First-principles data

* orthorhombic La2PtH4O2 (space group Cmce, #64): r²SCAN computed bandgap 1.60 eV
* monoclinic Ba2LuNbO6 (space group P21/c, #14): GW (G0W0 from r²SCAN) computed bandgap 4.35 eV
* monoclinic B2S2O9 (space group C2, #5): r²SCAN+rVV10 computed bandgap 7.70 eV
* trigonal BaSb2O6 (space group P-31m, #162): DD-r²SCANH with spin-orbit coupling computed bandgap 6.61 eV
* CsZn4AsP2 (space group P4/mmm): HSE06 with spin-orbit coupling computed bandgap 0.80 eV
* tetragonal NbBe12 (space group I4/mmm, #139): r²SCAN computed bandgap 0.00 eV; vs lab value: band gap = 0 eV (metallic, no gap)
* hexagonal CsIrS2 (space group P63/mmc, #194): DD-r²SCANH with spin-orbit coupling computed bandgap 2.29 eV
* tetragonal PdPtSe2 (space group P42/m, #84): r²SCAN computed bandgap 0.10 eV
* orthorhombic Hf2ZnSn2 (space group Immm, #71): r²SCAN computed bandgap 0.00 eV
* orthorhombic Mn2AsP (space group Pmmn, #59): r²SCAN computed bandgap 0.00 eV
* cubic KTaF6 (space group F-43m, #216): r²SCAN+rVV10 computed bandgap 7.12 eV
* trigonal Sr2MgH6 (space group P-3m1, #164): HSE06 computed bandgap 3.72 eV
* trigonal TlNb2CTe2 (space group P-3m1, #164): r²SCAN computed bandgap 0.00 eV
* tetragonal CsLiCdTe2 (space group I-4m2, #119): HSE06 computed bandgap 2.42 eV
* Ca2CdN2 (space group I4/mmm): r²SCAN computed bandgap 0.32 eV
* Cs3Bi (space group Fm-3m): DD-RSH-CAM with spin-orbit coupling computed bandgap 0.81 eV; vs lab value: band gap = 0.55 eV (β)